Relaxed structures from a DFT study of Ir on Ag's site at the 1/2⟨110⟩ edge dislocation in Ag (Fm-3m)

They can include metastable forms and reference structures, such as a clean host or a free molecule. Learned potentials proposed many of the starting structures, and made any amorphous part.

The defect in the dipole's cell (Ag743Ir), relaxed in PBEsol with the first 496 atoms held:
744
Lattice="44.7243 0 0 0.0742 28.0606 2.4825 0 0 9.93" pbc="T T T"
Ag 2.851 1.278 0.74
Ag 17.828 1.309 0.727
Ag 5.831 1.37 0.713
Ag 8.823 1.406 0.7
Ag 11.834 1.407 0.698
Ag 14.84 1.382 0.706
Ag 26.768 0.944 0.816
Ag 29.738 0.881 0.825
Ag 32.713 0.858 0.827
Ag 35.686 0.871 0.828
Ag 38.652 0.923 0.821
Ag 41.619 1.02 0.801
Ag 23.794 1.052 0.793
Ag 44.594 1.149 0.772
Ag 20.813 1.187 0.76
Ag 2.205 8.219 0.763
Ag 18.615 8.267 0.823
Ag 4.942 8.344 0.886
Ag 15.89 8.344 0.969
Ag 7.666 8.354 1.034
Ag 10.408 8.318 1.119
Ag 13.159 8.323 1.093
Ag 7.291 3.689 1.427
Ag 10.323 3.689 1.405
Ag 13.361 3.683 1.412
Ag 16.388 3.652 1.448
Ag 22.384 3.413 1.539
Ag 1.283 3.509 1.516
Ag 19.396 3.549 1.497
Ag 4.277 3.631 1.471
Ag 28.304 3.215 1.581
Ag 31.247 3.175 1.585
Ag 34.188 3.17 1.587
Ag 37.128 3.201 1.586
Ag 25.353 3.294 1.567
Ag 40.073 3.27 1.574
Ag 43.03 3.377 1.551
Ag 42.62 10.367 1.566
Ag 0.684 10.513 1.605
Ag 3.462 10.659 1.667
Ag 6.243 10.733 1.748
Ag 17.342 10.686 1.708
Ag 42.49 17.479 1.653
Ag 0.55 17.631 1.697
Ag 3.353 17.748 1.724
Ag 6.171 17.817 1.743
Ag 14.646 17.824 1.748
Ag 17.464 17.769 1.726
Ag 9.02 10.729 1.817
Ag 11.79 10.718 1.832
Ag 14.562 10.723 1.789
Ag 8.997 17.844 1.758
Ag 11.822 17.844 1.761
Ag 8.808 5.973 2.09
Ag 11.844 5.965 2.076
Ag 14.892 5.957 2.115
Ag 17.975 5.896 2.209
Ag 5.738 5.956 2.161
Ag 41.464 5.625 2.344
Ag 44.409 5.737 2.311
Ag 21.005 5.773 2.288
Ag 2.676 5.865 2.253
Ag 38.542 5.545 2.361
Ag 43.964 12.809 2.443
Ag 7.437 27.154 2.445
Ag 10.408 27.176 2.444
Ag 13.383 27.163 2.445
Ag 2.026 12.96 2.481
Ag 4.818 13.067 2.527
Ag 40.976 19.775 2.482
Ag 40.269 26.726 2.541
Ag 25.29 26.754 2.535
Ag 43.249 26.849 2.509
Ag 22.306 26.885 2.501
Ag 1.503 26.981 2.479
Ag 19.326 27.015 2.471
Ag 4.472 27.089 2.455
Ag 16.354 27.112 2.452
Ag 7.614 13.105 2.576
Ag 10.404 13.104 2.605
Ag 13.193 13.098 2.594
Ag 15.985 13.076 2.55
Ag 43.745 19.926 2.555
Ag 1.839 20.052 2.575
Ag 4.688 20.14 2.578
Ag 18.983 20.08 2.573
Ag 7.549 20.188 2.581
Ag 10.413 20.203 2.584
Ag 13.275 20.193 2.583
Ag 16.134 20.155 2.579
Ag 31.277 26.631 2.572
Ag 34.289 26.625 2.573
Ag 37.287 26.649 2.564
Ag 28.276 26.666 2.561
Ag 1.36 1.215 3.238
Ag 4.34 1.331 3.207
Ag 19.32 1.252 3.226
Ag 7.325 1.394 3.187
Ag 10.328 1.41 3.181
Ag 13.339 1.399 3.183
Ag 16.335 1.353 3.197
Ag 39.893 7.911 3.177
Ag 42.737 8.008 3.181
Ag 0.821 8.142 3.21
Ag 28.253 0.907 3.305
Ag 31.225 0.865 3.309
Ag 34.2 0.86 3.31
Ag 37.169 0.891 3.308
Ag 25.282 0.993 3.289
Ag 40.134 0.966 3.295
Ag 22.304 1.118 3.26
Ag 43.105 1.082 3.269
Ag 19.987 8.192 3.252
Ag 3.578 8.291 3.299
Ag 42.539 15.107 3.282
Ag 0.601 15.26 3.319
Ag 17.251 8.322 3.375
Ag 6.304 8.363 3.445
Ag 3.395 15.386 3.351
Ag 17.415 15.407 3.36
Ag 6.198 15.457 3.383
Ag 9.004 15.478 3.409
Ag 11.808 15.476 3.415
Ag 14.612 15.46 3.395
Ag 0.195 22.325 3.434
Ag 3.134 22.431 3.405
Ag 20.63 22.358 3.43
Ag 6.052 22.502 3.391
Ag 8.961 22.537 3.387
Ag 11.866 22.54 3.388
Ag 14.774 22.515 3.392
Ag 17.692 22.455 3.404
Ag 14.527 8.338 3.522
Ag 41.941 22.197 3.485
Ag 9.034 8.334 3.572
Ag 11.785 8.315 3.603
Ag 5.781 3.67 3.93
Ag 8.806 3.692 3.894
Ag 11.843 3.686 3.887
Ag 14.876 3.675 3.91
Ag 23.871 3.349 4.037
Ag 41.549 3.32 4.047
Ag 44.516 3.442 4.017
Ag 20.892 3.481 4.002
Ag 2.778 3.575 3.977
Ag 17.894 3.609 3.955
Ag 41.218 10.309 4.035
Ag 26.83 3.249 4.058
Ag 29.776 3.19 4.066
Ag 32.718 3.168 4.068
Ag 35.658 3.181 4.069
Ag 38.599 3.23 4.064
Ag 44.016 10.436 4.065
Ag 2.073 10.59 4.115
Ag 18.733 10.634 4.151
Ag 4.852 10.708 4.189
Ag 15.952 10.715 4.233
Ag 43.88 17.557 4.16
Ag 1.949 17.695 4.195
Ag 4.76 17.789 4.216
Ag 7.584 17.835 4.234
Ag 10.41 17.846 4.244
Ag 13.234 17.837 4.239
Ag 16.056 17.802 4.22
Ag 22.225 24.591 4.223
Ag 43.327 24.556 4.23
Ag 1.575 24.684 4.197
Ag 19.252 24.716 4.192
Ag 4.529 24.784 4.176
Ag 7.472 24.844 4.168
Ag 16.298 24.805 4.175
Ag 10.412 24.866 4.168
Ag 13.353 24.854 4.169
Ag 7.633 10.738 4.27
Ag 10.406 10.721 4.314
Ag 13.175 10.72 4.3
Ag 37.328 24.352 4.319
Ag 40.337 24.427 4.273
Ag 16.433 5.937 4.64
Ag 7.278 5.972 4.6
Ag 10.327 5.968 4.559
Ag 13.363 5.963 4.571
Ag 19.499 5.839 4.736
Ag 4.199 5.92 4.693
Ag 37.086 5.52 4.848
Ag 40.001 5.581 4.837
Ag 22.495 5.708 4.795
Ag 42.932 5.678 4.812
Ag 1.173 5.801 4.769
Ag 42.57 12.736 4.909
Ag 0.633 12.886 4.944
Ag 2.988 27.04 4.948
Ag 5.954 27.127 4.931
Ag 14.869 27.143 4.93
Ag 17.839 27.069 4.942
Ag 8.922 27.17 4.926
Ag 11.896 27.174 4.927
Ag 3.421 13.022 4.986
Ag 17.383 13.045 5.007
Ag 6.216 13.094 5.035
Ag 42.354 19.851 5.01
Ag 26.782 26.703 5.033
Ag 38.779 26.68 5.037
Ag 23.798 26.817 5.001
Ag 41.759 26.784 5.008
Ag 44.739 26.916 4.976
Ag 20.815 26.952 4.968
Ag 9.01 13.107 5.078
Ag 11.798 13.101 5.087
Ag 14.588 13.092 5.058
Ag 0.425 19.994 5.052
Ag 3.261 20.101 5.06
Ag 17.561 20.123 5.059
Ag 6.118 20.168 5.062
Ag 8.981 20.199 5.065
Ag 11.844 20.201 5.067
Ag 14.705 20.178 5.064
Ag 29.774 26.643 5.051
Ag 32.783 26.625 5.056
Ag 35.791 26.632 5.053
Ag 44.594 1.149 5.736
Ag 20.813 1.187 5.725
Ag 2.851 1.278 5.705
Ag 17.828 1.309 5.692
Ag 5.831 1.37 5.678
Ag 8.823 1.406 5.665
Ag 11.834 1.407 5.663
Ag 14.84 1.382 5.671
Ag 41.318 7.954 5.66
Ag 44.147 8.07 5.673
Ag 2.206 8.219 5.728
Ag 26.768 0.944 5.781
Ag 29.738 0.881 5.79
Ag 32.713 0.858 5.792
Ag 35.686 0.87 5.793
Ag 38.651 0.923 5.786
Ag 41.619 1.02 5.766
Ag 23.794 1.052 5.758
Ag 18.615 8.267 5.788
Ag 43.932 15.184 5.784
Ag 1.997 15.329 5.818
Ag 4.796 15.429 5.849
Ag 4.942 8.344 5.851
Ag 15.89 8.344 5.934
Ag 16.013 15.44 5.86
Ag 7.601 15.472 5.88
Ag 10.407 15.479 5.898
Ag 13.21 15.471 5.89
Ag 43.437 22.262 5.939
Ag 1.668 22.382 5.9
Ag 19.157 22.411 5.897
Ag 4.594 22.471 5.879
Ag 7.507 22.523 5.871
Ag 10.414 22.542 5.87
Ag 13.32 22.531 5.872
Ag 16.231 22.489 5.879
Ag 7.666 8.354 5.999
Ag 40.428 22.137 6.005
Ag 10.408 8.318 6.084
Ag 13.159 8.323 6.058
Ag 4.277 3.631 6.436
Ag 7.291 3.689 6.392
Ag 10.324 3.689 6.37
Ag 13.361 3.683 6.378
Ag 16.388 3.652 6.413
Ag 28.304 3.215 6.546
Ag 25.353 3.294 6.532
Ag 40.073 3.27 6.54
Ag 22.384 3.413 6.504
Ag 43.03 3.377 6.516
Ag 1.283 3.509 6.481
Ag 19.396 3.549 6.462
Ag 42.62 10.367 6.531
Ag 31.247 3.175 6.55
Ag 34.188 3.17 6.552
Ag 37.128 3.201 6.55
Ag 0.684 10.512 6.57
Ag 3.462 10.659 6.632
Ag 42.49 17.479 6.618
Ag 8.942 24.859 6.65
Ag 6.243 10.733 6.713
Ag 17.343 10.687 6.673
Ag 0.55 17.631 6.662
Ag 3.353 17.748 6.689
Ag 6.171 17.817 6.708
Ag 8.997 17.844 6.723
Ag 11.822 17.844 6.725
Ag 14.646 17.824 6.713
Ag 17.464 17.769 6.691
Ag 41.834 24.489 6.733
Ag 0.092 24.622 6.695
Ag 3.054 24.738 6.667
Ag 20.736 24.657 6.689
Ag 6.001 24.819 6.653
Ag 14.825 24.834 6.654
Ag 17.773 24.765 6.664
Ag 11.883 24.864 6.651
Ag 9.02 10.73 6.781
Ag 11.79 10.718 6.797
Ag 14.563 10.723 6.754
Ag 38.835 24.379 6.779
Ag 11.843 5.965 7.041
Ag 5.738 5.956 7.126
Ag 8.807 5.973 7.055
Ag 14.893 5.957 7.08
Ag 2.676 5.865 7.218
Ag 17.974 5.896 7.174
Ag 38.542 5.546 7.326
Ag 41.464 5.625 7.309
Ag 44.409 5.737 7.276
Ag 21.005 5.773 7.252
Ag 43.964 12.809 7.408
Ag 2.026 12.96 7.446
Ag 40.976 19.775 7.447
Ag 1.503 26.981 7.444
Ag 19.326 27.015 7.436
Ag 4.472 27.089 7.42
Ag 16.354 27.112 7.416
Ag 7.437 27.154 7.41
Ag 10.408 27.176 7.409
Ag 13.383 27.163 7.411
Ag 4.818 13.067 7.492
Ag 7.614 13.105 7.541
Ag 15.985 13.076 7.515
Ag 43.745 19.926 7.52
Ag 1.839 20.052 7.54
Ag 4.688 20.14 7.543
Ag 18.983 20.08 7.538
Ag 7.549 20.188 7.546
Ag 10.413 20.203 7.549
Ag 13.275 20.193 7.548
Ag 16.134 20.155 7.544
Ag 31.277 26.631 7.537
Ag 34.289 26.625 7.538
Ag 37.287 26.649 7.529
Ag 28.276 26.666 7.526
Ag 40.269 26.726 7.506
Ag 25.29 26.754 7.5
Ag 43.249 26.849 7.474
Ag 22.306 26.885 7.466
Ag 10.404 13.104 7.57
Ag 13.192 13.098 7.559
Ag 10.327 1.41 8.146
Ag 13.339 1.398 8.148
Ag 39.893 7.911 8.141
Ag 42.737 8.008 8.146
Ag 22.304 1.118 8.225
Ag 43.105 1.082 8.234
Ag 1.36 1.215 8.203
Ag 4.34 1.331 8.172
Ag 19.32 1.252 8.191
Ag 7.325 1.394 8.152
Ag 16.335 1.353 8.162
Ag 0.821 8.142 8.175
Ag 19.987 8.192 8.217
Ag 42.539 15.107 8.247
Ag 28.253 0.907 8.27
Ag 31.225 0.865 8.274
Ag 34.2 0.86 8.275
Ag 37.169 0.891 8.273
Ag 25.282 0.993 8.254
Ag 40.134 0.966 8.26
Ag 3.578 8.291 8.264
Ag 17.251 8.322 8.34
Ag 0.601 15.26 8.284
Ag 3.395 15.386 8.316
Ag 17.414 15.407 8.325
Ag 6.198 15.457 8.348
Ag 6.304 8.363 8.41
Ag 9.004 15.478 8.374
Ag 11.808 15.476 8.38
Ag 14.612 15.46 8.36
Ag 41.941 22.198 8.45
Ag 0.196 22.325 8.399
Ag 3.134 22.43 8.37
Ag 20.63 22.358 8.395
Ag 6.052 22.502 8.356
Ag 8.961 22.537 8.352
Ag 11.866 22.54 8.353
Ag 14.774 22.515 8.357
Ag 17.692 22.455 8.369
Ag 9.034 8.333 8.537
Ag 14.527 8.338 8.487
Ag 11.785 8.315 8.568
Ag 2.778 3.575 8.942
Ag 17.894 3.609 8.92
Ag 5.782 3.67 8.895
Ag 8.805 3.692 8.86
Ag 11.843 3.686 8.852
Ag 14.877 3.675 8.874
Ag 26.83 3.249 9.023
Ag 29.776 3.19 9.031
Ag 32.718 3.168 9.033
Ag 35.658 3.181 9.034
Ag 38.599 3.23 9.029
Ag 23.871 3.349 9.002
Ag 41.55 3.319 9.012
Ag 44.516 3.442 8.982
Ag 20.893 3.481 8.967
Ag 41.218 10.309 9
Ag 44.016 10.436 9.03
Ag 2.073 10.59 9.08
Ag 18.732 10.634 9.116
Ag 43.88 17.557 9.124
Ag 4.529 24.783 9.141
Ag 7.472 24.844 9.133
Ag 16.298 24.805 9.14
Ag 10.413 24.866 9.133
Ag 13.353 24.854 9.134
Ag 4.852 10.708 9.154
Ag 7.633 10.737 9.235
Ag 15.952 10.715 9.198
Ag 1.949 17.695 9.159
Ag 4.761 17.789 9.18
Ag 7.584 17.835 9.198
Ag 10.41 17.847 9.208
Ag 13.234 17.837 9.203
Ag 16.056 17.802 9.184
Ag 40.337 24.427 9.238
Ag 22.225 24.591 9.188
Ag 43.327 24.556 9.195
Ag 1.575 24.684 9.162
Ag 19.252 24.716 9.157
Ag 10.405 10.721 9.279
Ag 13.175 10.721 9.265
Ag 37.328 24.352 9.284
Ag 10.328 5.968 9.524
Ag 13.363 5.963 9.535
Ag 16.434 5.937 9.606
Ag 7.278 5.973 9.566
Ag 1.173 5.801 9.734
Ag 19.5 5.839 9.701
Ag 4.199 5.92 9.658
Ag 37.086 5.52 9.813
Ag 40.001 5.581 9.802
Ag 22.495 5.708 9.76
Ag 42.932 5.678 9.777
Ag 42.57 12.736 9.874
Ag 0.633 12.886 9.909
Ag 44.739 26.916 9.94
Ag 2.988 27.04 9.912
Ag 20.815 26.952 9.932
Ag 5.954 27.127 9.895
Ag 14.869 27.143 9.894
Ag 17.839 27.069 9.906
Ag 8.921 27.17 9.89
Ag 11.896 27.174 9.892
Ag 3.421 13.022 9.951
Ag 17.383 13.045 9.972
Ag 6.216 13.094 10
Ag 9.01 13.106 10.043
Ag 14.588 13.092 10.023
Ag 42.354 19.851 9.974
Ag 0.425 19.994 10.016
Ag 3.261 20.101 10.024
Ag 17.561 20.123 10.023
Ag 6.118 20.168 10.026
Ag 8.981 20.199 10.029
Ag 11.844 20.201 10.031
Ag 14.705 20.178 10.028
Ag 29.774 26.643 10.015
Ag 32.783 26.625 10.02
Ag 35.791 26.632 10.017
Ag 26.782 26.703 9.997
Ag 38.779 26.68 10.001
Ag 23.798 26.817 9.965
Ag 41.759 26.784 9.972
Ag 11.798 13.101 10.052
Ag 41.318 7.954 10.625
Ag 44.147 8.07 10.638
Ag 43.932 15.184 10.748
Ag 1.997 15.329 10.782
Ag 4.796 15.429 10.813
Ag 16.014 15.439 10.824
Ag 7.601 15.472 10.844
Ag 4.595 22.471 10.843
Ag 7.507 22.523 10.835
Ag 10.414 22.542 10.834
Ag 13.32 22.531 10.836
Ag 16.231 22.489 10.843
Ag 10.406 15.479 10.862
Ag 13.21 15.471 10.854
Ag 43.437 22.262 10.903
Ag 1.668 22.382 10.864
Ag 19.158 22.411 10.861
Ag 40.428 22.137 10.969
Ag 3.054 24.739 11.631
Ag 6.002 24.819 11.617
Ag 14.825 24.834 11.618
Ag 17.773 24.765 11.628
Ag 8.943 24.859 11.614
Ag 11.883 24.864 11.615
Ag 38.835 24.379 11.743
Ag 41.834 24.489 11.697
Ag 0.092 24.622 11.659
Ag 20.736 24.657 11.653
Ag 21.371 8.113 0.733
Ag 28.518 10.234 1.525
Ag 31.339 10.205 1.509
Ag 34.165 10.188 1.51
Ag 36.991 10.206 1.524
Ag 39.813 10.262 1.542
Ag 25.702 10.289 1.551
Ag 22.902 10.407 1.586
Ag 20.121 10.562 1.634
Ag 39.71 17.344 1.583
Ag 25.84 17.369 1.586
Ag 23.059 17.515 1.653
Ag 20.271 17.664 1.696
Ag 30.03 19.685 2.213
Ag 32.77 19.701 2.151
Ag 35.519 19.69 2.206
Ag 23.972 5.65 2.331
Ag 29.96 12.603 2.331
Ag 32.768 12.551 2.341
Ag 35.566 12.559 2.349
Ag 27.31 19.678 2.349
Ag 38.246 19.674 2.344
Ag 29.819 5.514 2.361
Ag 32.725 5.494 2.365
Ag 35.632 5.502 2.367
Ag 26.905 5.564 2.352
Ag 27.15 12.607 2.389
Ag 38.37 12.589 2.379
Ag 24.356 12.707 2.422
Ag 41.173 12.673 2.411
Ag 21.569 12.854 2.458
Ag 18.78 12.996 2.5
Ag 24.577 19.807 2.482
Ag 21.805 19.96 2.551
Ag 31.365 14.938 3.131
Ag 31.307 7.842 3.167
Ag 34.171 7.832 3.169
Ag 25.595 7.933 3.178
Ag 28.448 7.872 3.17
Ag 37.034 7.854 3.174
Ag 22.768 8.043 3.196
Ag 34.154 14.927 3.153
Ag 36.949 14.932 3.188
Ag 25.798 15.01 3.243
Ag 28.597 14.952 3.167
Ag 39.747 14.985 3.238
Ag 23.005 15.145 3.286
Ag 20.214 15.297 3.324
Ag 23.608 22.23 3.48
Ag 26.655 22.11 3.561
Ag 38.895 22.091 3.57
Ag 29.735 22.066 3.652
Ag 32.777 22.064 3.677
Ag 35.818 22.059 3.654
Ag 32.769 17.313 3.924
Ag 35.54 17.299 3.949
Ag 27.108 10.25 4.02
Ag 29.928 10.22 3.989
Ag 32.752 10.189 3.99
Ag 35.578 10.194 3.999
Ag 38.403 10.229 4.015
Ag 27.228 17.326 4.033
Ag 30.002 17.314 3.969
Ag 38.32 17.309 4.024
Ag 24.301 10.342 4.05
Ag 21.511 10.483 4.09
Ag 24.448 17.436 4.104
Ag 41.101 17.404 4.103
Ag 21.666 17.593 4.159
Ag 18.87 17.722 4.194
Ag 31.26 24.346 4.346
Ag 34.298 24.342 4.347
Ag 28.23 24.366 4.315
Ag 25.22 24.454 4.267
Ag 34.15 19.709 4.647
Ag 31.399 19.713 4.653
Ag 28.364 5.533 4.84
Ag 31.273 5.499 4.846
Ag 34.178 5.494 4.85
Ag 25.442 5.602 4.827
Ag 28.557 12.589 4.841
Ag 31.36 12.565 4.814
Ag 34.163 12.555 4.824
Ag 36.968 12.568 4.847
Ag 28.665 19.687 4.763
Ag 36.886 19.672 4.752
Ag 39.773 12.623 4.877
Ag 25.756 12.651 4.888
Ag 22.962 12.776 4.923
Ag 25.942 19.737 4.905
Ag 39.609 19.71 4.901
Ag 20.175 12.93 4.96
Ag 23.196 19.884 5.008
Ag 20.399 20.025 5.048
Ag 29.877 7.853 5.648
Ag 32.756 14.931 5.631
Ag 35.552 14.927 5.649
Ag 32.738 7.834 5.65
Ag 35.601 7.84 5.655
Ag 27.02 7.898 5.657
Ag 38.464 7.878 5.658
Ag 24.178 7.982 5.667
Ag 21.371 8.114 5.699
Ag 29.979 14.938 5.651
Ag 27.197 14.971 5.7
Ag 38.349 14.95 5.695
Ag 41.145 15.039 5.743
Ag 24.398 15.072 5.748
Ag 21.609 15.223 5.788
Ag 18.815 15.359 5.825
Ag 22.112 22.296 5.933
Ag 25.123 22.166 6
Ag 28.197 22.084 6.097
Ag 37.353 22.067 6.101
Ag 31.255 22.065 6.157
Ag 34.291 22.062 6.157
Ag 31.388 17.308 6.424
Ag 34.156 17.308 6.41
Ag 28.517 10.224 6.488
Ag 31.339 10.195 6.472
Ag 34.164 10.189 6.477
Ag 36.99 10.207 6.489
Ag 25.703 10.289 6.519
Ag 39.812 10.263 6.508
Ag 28.614 17.307 6.483
Ag 36.93 17.296 6.465
Ag 39.712 17.345 6.549
Ag 22.904 10.407 6.551
Ag 20.122 10.562 6.601
Ag 25.834 17.373 6.551
Ag 23.056 17.515 6.617
Ag 20.269 17.664 6.661
Ag 23.72 24.521 6.725
Ag 32.778 24.345 6.833
Ag 35.814 24.341 6.819
Ag 26.722 24.403 6.774
Ag 29.743 24.352 6.818
Ag 32.775 19.717 7.118
Ag 30.03 19.683 7.186
Ag 35.521 19.691 7.171
Ag 29.819 5.514 7.326
Ag 32.725 5.495 7.33
Ag 35.631 5.504 7.332
Ag 26.905 5.564 7.318
Ag 23.974 5.652 7.297
Ag 27.159 12.613 7.349
Ag 29.958 12.565 7.303
Ag 32.756 12.559 7.301
Ag 35.562 12.56 7.315
Ag 38.37 12.589 7.344
Ag 27.303 19.698 7.317
Ag 38.248 19.675 7.309
Ag 24.36 12.708 7.387
Ag 41.172 12.673 7.376
Ag 21.569 12.853 7.424
Ag 24.573 19.806 7.449
Ag 18.78 12.996 7.465
Ag 21.803 19.96 7.516
Ag 31.307 7.842 8.133
Ag 34.168 7.836 8.136
Ag 25.598 7.937 8.145
Ag 28.448 7.872 8.137
Ag 37.033 7.855 8.139
Ag 31.361 14.929 8.143
Ag 34.153 14.93 8.118
Ag 22.769 8.043 8.16
Ag 28.592 14.944 8.179
Ag 36.949 14.932 8.153
Ag 25.795 15.014 8.207
Ag 39.747 14.985 8.203
Ag 23.003 15.145 8.252
Ag 20.214 15.297 8.289
Ag 23.608 22.231 8.444
Ag 26.652 22.119 8.532
Ag 38.895 22.092 8.535
Ag 29.732 22.064 8.618
Ag 32.775 22.067 8.646
Ag 35.816 22.059 8.62
Ag 30.001 17.276 8.944
Ag 32.777 17.32 8.885
Ag 35.543 17.299 8.915
Ag 29.928 10.216 8.963
Ag 32.745 10.203 8.959
Ag 35.576 10.195 8.964
Ag 38.401 10.229 8.98
Ag 24.302 10.343 9.015
Ag 27.115 10.263 8.989
Ag 27.217 17.336 8.992
Ag 38.32 17.308 8.99
Ag 21.512 10.484 9.055
Ag 24.443 17.438 9.072
Ag 41.102 17.404 9.068
Ag 21.665 17.593 9.125
Ag 18.869 17.723 9.16
Ag 25.217 24.457 9.233
Ag 31.258 24.345 9.312
Ag 34.298 24.342 9.313
Ag 28.231 24.366 9.281
Ag 31.399 19.703 9.617
Ag 34.151 19.711 9.614
Ag 28.667 19.674 9.724
Ag 36.887 19.673 9.716
Ag 28.364 5.535 9.806
Ag 31.272 5.5 9.811
Ag 34.178 5.495 9.814
Ag 25.442 5.602 9.792
Ag 28.569 12.613 9.818
Ag 31.349 12.59 9.794
Ag 34.157 12.558 9.789
Ag 36.965 12.569 9.81
Ag 39.772 12.624 9.843
Ag 25.76 12.653 9.853
Ag 22.965 12.777 9.887
Ag 20.176 12.93 9.926
Ag 25.942 19.741 9.872
Ag 39.61 19.71 9.867
Ag 23.195 19.887 9.973
Ag 20.398 20.025 10.013
Ag 32.737 7.837 10.615
Ag 35.602 7.84 10.619
Ag 27.021 7.9 10.621
Ag 29.877 7.856 10.616
Ag 38.465 7.878 10.623
Ag 24.178 7.983 10.632
Ir 29.98 14.938 10.616
Ag 32.747 14.93 10.596
Ag 35.545 14.927 10.613
Ag 38.348 14.95 10.66
Ag 27.207 14.97 10.662
Ag 41.145 15.039 10.708
Ag 24.406 15.071 10.713
Ag 21.611 15.223 10.754
Ag 18.816 15.359 10.789
Ag 22.111 22.297 10.898
Ag 25.119 22.169 10.965
Ag 28.198 22.075 11.063
Ag 31.256 22.06 11.12
Ag 34.292 22.062 11.123
Ag 37.353 22.066 11.065
Ag 28.625 17.282 11.432
Ag 31.377 17.282 11.378
Ag 34.151 17.305 11.375
Ag 36.927 17.295 11.431
Ag 26.724 24.399 11.738
Ag 23.719 24.521 11.692
Ag 29.743 24.35 11.782
Ag 32.776 24.343 11.796
Ag 35.816 24.342 11.784
